Computed values

At the r²SCAN+rVV10 level, NaLi3Mn4F20 in I41/a, no. 88 shows a density of 3.26 g/cm³, an energy above competing phases of 32 meV/atom and a cohesive energy of 4.15 eV/atom.
According to r²SCAN, SrAgGe in P-6m2 has a density of 5.96 g/cm³, an energy above competing phases of 7 meV/atom, a cohesive energy of 3.32 eV/atom and a states at Fermi level of 0.40 per eV per atom.
According to r²SCAN, Ba2CoOsO6 in C2/m, no. 12 has a density of 7.65 g/cm³, an energy above competing phases of -31 meV/atom and a cohesive energy of 5.50 eV/atom.
According to r²SCAN, RaBaTi2S6 in P3m1 has a density of 4.53 g/cm³, an energy above competing phases of 7 meV/atom and a cohesive energy of 5.00 eV/atom.
At the r²SCAN level, BaNiC2 in Amm2, no. 38 shows a density of 5.80 g/cm³ and a cohesive energy of 5.58 eV/atom.
According to r²SCAN, Mg3Cd3Bi4 in Pm has a density of 7.28 g/cm³, an energy above competing phases of 25 meV/atom, a cohesive energy of 1.88 eV/atom and a states at Fermi level of 0.15 per eV per atom.
According to r²SCAN+rVV10, Al2SnTe4 in I4, no. 79 has a density of 5.06 g/cm³, an energy above competing phases of 35 meV/atom and a cohesive energy of 3.42 eV/atom.
Experiment gives MgS (Fm-3m) a density of 2.68 g/cm³ (pycnometry) and a cohesive energy of 185 kcal/mol (298 K). At the r²SCAN level, NiAs-type magnesium sulfide shows a density of 2.55 g/cm³, an energy above competing phases of 269 meV/atom and a cohesive energy of 3.74 eV/atom.
At the GGA-PBE level, Pt5Sn in Cmmm, no. 65 shows a density of 18.51 g/cm³, an energy above competing phases of 31 meV/atom, a cohesive energy of 5.36 eV/atom and a states at Fermi level of 0.92 per eV per atom.
As measured, Li3Bi (cubic, Fm-3m) has a density of 5.03 g/cm³ (X-ray). According to GGA-PBE, lithium bismuthide (Li3Bi) in R3m, no. 160 has a density of 4.62 g/cm³, an energy above competing phases of 20 meV/atom and a cohesive energy of 2.36 eV/atom.
According to r²SCAN+U, CrWCl6 in R3, no. 146 has a density of 4.07 g/cm³ and an energy above competing phases of 140 meV/atom.
In the lab, RhSi (MnP type, Pnma) shows a density of 8.071 g/cm³ (X-ray density). According to r²SCAN, RhSi in Pnma (no spin) has a density of 7.96 g/cm³, a cohesive energy of 5.90 eV/atom and a states at Fermi level of 0.27 per eV per atom.